DFT results

We ran r²SCAN on NbLaSr2O6 (space group C2/m, monoclinic) and found that its gap slope with pressure is 11.4 meV/GPa, its calculated gap slope with log volume is -1.48 eV and its hydrostatic bulk modulus is 131 GPa.
When HgPdPr (space group P-62m, hexagonal) is calculated with r²SCAN, the mean Bader charge (Pr) is 1.54 e, the mean Bader charge (Pd) is -0.93 e and the mean Bader charge (Hg) is -0.61 e.
We ran r²SCAN on Ca8MgZn2 (space group C2/m) and found that its resistivity times mean free path along worst axis is 32.8 ×10⁻¹⁶ Ω m² and its spin polarisation of current is 24 %.
We ran r²SCAN on Ba6PtAgAu2 (space group R3) and found that its volume is 43.5 Å³ per atom.
We ran r2SCAN+rVV10 on Bi2AuK3 (space group C2/c, monoclinic) and found that its energy of formation is -0.44 eV per atom.
When NiNdGe2 (space group Cmcm, orthorhombic) is calculated with r²SCAN (remark: metallic, and in good metals electrons carry most of the heat), the bulk over shear modulus is 1.95, the longitudinal sound speed is 4.79 km/s, the transverse sound speed is 2.64 km/s, the mean sound speed is 2.94 km/s, the Debye temperature is 331 K and the minimum lattice thermal conductivity is 0.80 W/(m K).
We ran r²SCAN on ErCr6Ge6 (space group Amm2) and found that its shear modulus is 83.0 GPa, its Young's modulus is 189 GPa, its Poisson ratio is 0.14, its density is 7.47 g/cm³, its hydrostatic bulk modulus is 83.6 GPa and its universal anisotropy index is 0.19.
We ran r²SCAN on Pd3La4Si (space group Pmm2, orthorhombic) and found that its states at the Fermi level per eV per atom of its element (La 5d) is 0.92, its states at the Fermi level per eV per atom of its element (La 4f) is 0.095, its states at the Fermi level per eV per atom of its element (Pd 4d) is 0.10 and its states at the Fermi level per eV per atom of its element (Si 3p) is 0.28.
When MgTb (space group Pm-3m, cubic) is calculated with r²SCAN, the elastic constant (C11) is 50.1 GPa, the elastic constant (C12) is 35.4 GPa and the elastic constant (C44) is 39.5 GPa.
We ran r²SCAN on ZnAuPt2 (space group P4/mmm, tetragonal) and found that its states at Fermi level with spin-orbit coupling is 0.38 per eV per atom.
When BaAlB4O8(OH)·H2O (space group C2/c, monoclinic) is calculated with r²SCAN, the energy of formation is -2.47 eV per atom.
When Au5Pd6As (space group Immm, orthorhombic) is calculated with r²SCAN, the field gradient Vzz (As) is 7.18 ×10²¹ V/m², the field gradient's asymmetry (As) is 0.10, the quadrupole coupling size (As) is 54.0 MHz and the highest NQR line (As) is 27.1 MHz.